Computed values

With HSE06 on r²SCAN geometries, we obtain for Sb-doped ZnSe (F-43m, 6.25% of Se sites substituted, 1.4×10²¹ cm⁻³) (periodic array of neutral dopants, at the undoped r2SCAN lattice, no spin-orbit coupling) (remark: not checked against measurements; its carriers are neither clearly free nor bound; the valence band edge is ill-defined) a calculated mean energy of the minority-spin Sb p level in the gap above the valence band edge of 0.42 eV, a calculated bottom of the minority-spin Sb p level in the gap above the valence band edge of 0.23 eV, a calculated top of the minority-spin Sb p impurity band in the band gap, measured from the valence band maximum of 0.57 eV, an occupancy of the minority-spin in-gap Sb p level of 68 % and a localisation on Sb of the minority-spin Sb p defect level in the gap of 42 %.